DFT results

Crystal & Symmetry & System & Theory & Remark & Result & measured \\
\hline
PbCdSSe & R3m & - & PBEsol & - & crystallographic density D$_x$ 7.529 g/cm3; mean distance to the closest neighbouring atom 2.809 Å; a-axis lattice constant 4.067 Å; unit-cell parameter c 19.89 Å; average distance from the Cd site to its 3 nearest neighbors 2.722 Å & - \\
PdAgCuIn & P3m1 & - & optB86b-vdW & - & average DOS within approximately ±0.2 eV of the Fermi level 0.334 states/eV per atom; mean magnitude of the group velocity on the Fermi surface 8.473 10⁵ m/s & - \\
cubic LaFeO3 & Pm-3m & - & PBE & - & average DOS within approximately ±0.2 eV of the Fermi level 0.467 states/eV per atom; spin polarization near E$_F$ -54.74 %; largest local spin magnetic moment μ$_{spin}$ 2.796 μB & LaFeO3 (Pnma): ordered moment = 4.6 μB (for Fe) \\
silver mercury nitride AgHgN & P-6m2 & - & PBEsol & - & calculated electronic band gap 0.00 eV & - \\
Cd4Cr2O7 & P63/mmc & - & PBE+U & - & magnetic moment per atom 0.46 μ_B/atom & - \\
AsSbSeTe$_2$ & - & 2D form & HSEsol & doubtful & E$_{vac}$ − E$_{CBM}$ 4.96 eV & - \\
LaNbCoAu & Amm2 & - & AM05 & - & calculated electronic band gap 0.00 eV & - \\
zinc-blende SiGe & F-43m & +2.4% biaxial strain in the (110) plane & PBEsol & - & average volume per atom 22.0 Å^3/atom & - \\
ordered CsGeCl$_{1.5}$Br$_{1.5}$ & P-4m2 & at 1 gigapascals & PBE & - & average volume per atom 31.8 Å^3/atom & - \\
PbSnPSb & R3m & - & PBE+D3(BJ) & - & calculated electronic band gap 0.39 eV & - \\
rock salt indium(II) selenide & - & - & PBE+D3(BJ) & - & E$_f$ -0.45 eV atom⁻¹ & InSe (phase not stated): formation enthalpy = -28 kcal/mol (298 K) \\
scandium tin oxide Sc$_2$SnO$_5$ & Cmcm & - & SevenNet-0 (machine-learned potential) & - & bulk modulus 148 GPa & - \\
lithium cobalt tin sulfide Li$_2$CoSnS$_4$ & Fmm2 & - & PBEsol & - & calculated electronic band gap 0.25 eV & Li2CoSnS4 (monoclinic, Pc): band gap = 2.42 eV \\
lead bismuth titanium oxide PbBi$_2$TiO$_6$ & R3 & +1% biaxial strain parallel to (0001) & PBE0 & - & calculated electronic band gap 3.67 eV & - \\
lead silicide PbSi$_3$ & R3m & - & LDA & without LO-TO splitting & top zone-centre optical mode 467 1/cm & - \\
lead monoxide & - & 2D form & PBEsol & - & E$_{vac}$ − E$_{CBM}$ 2.05 eV & - \\